First-principles data

Calculations on the reaction Ru(EtCp)(dmpd)(g) + 14 O2(g) → Ru(s) + 14 CO2(g) + 10 H2(g) (dmpd: 2,4-dimethylpentadienyl) with ωB97M-V with measured sublimation enthalpies (remark: this method missed its lab check) yield a 298 K reaction enthalpy of -57.11 eV.